Calculated properties

We ran binary-encounter-Bethe (BEB) theory on Hartree-Fock orbitals with an ωB97M-V threshold on gaseous Cu(nacnac)(OH2) (name: aqua(N,N'-dimethyl-2,4-pentanediiminato)copper) (remark: not checked against measurements) and found that its total ionisation cross section σ_ion for 50 eV electrons is 24.2 Å², its total ionisation cross section σ_ion for 70 eV electrons is 26.3 Å², its total ionisation cross section σ_ion for 100 eV electrons is 26.4 Å², its total ionisation cross section σ_ion for 200 eV electrons is 22.2 Å², its total ionisation cross section σ_ion for 500 eV electrons is 13.9 Å² and its total ionisation cross section σ_ion for 1000 eV electrons is 8.65 Å².